Computed values

Task: estimate the DFT-r2SCAN result for orthorhombic HfTi2Sb (Cmcm).
Answer: shear modulus of elasticity 41 GPa and elastic modulus 110 GPa

Task: estimate the DFT-HSE06 result for orthorhombic SrZn2O3 (Immm).
Answer: calculated direct gap E_g^dir 3.65 eV